First-principles data

Task: estimate the r²SCAN result for TiPtZnAl [F-43m].
Answer: shear modulus G 41.0 GPa, Young's modulus 113 GPa, Poisson ratio (ν) 0.38, D_calc 9.34 g/cm³, bulk modulus under hydrostatic loading 163 GPa and universal anisotropy 5.0

Task: estimate the r2SCAN+rVV10 result for Y2BiAs [R-3m].
Answer: shear modulus G 45.0 GPa, Young's modulus 111 GPa, Poisson ratio (ν) 0.24, D_calc 6.95 g/cm³, bulk modulus under hydrostatic loading 71.1 GPa and universal anisotropy 0.84

Q: What does r²SCAN give for NiRuGa2 [P4/mmm]?
A: The shear modulus G is 89.6 GPa, the Young's modulus is 234 GPa, the Poisson ratio (ν) is 0.31, the D_calc is 9.73 g/cm³, the bulk modulus under hydrostatic loading is 203 GPa and the universal anisotropy is 0.38.

Q: What does r2SCAN+U give for Ba2ZrWO6 [I4/mmm]?
A: The shear modulus G is 61.3 GPa, the Young's modulus is 165 GPa, the Poisson ratio (ν) is 0.34, the D_calc is 7.51 g/cm³, the bulk modulus under hydrostatic loading is 173 GPa and the universal anisotropy is 3.6.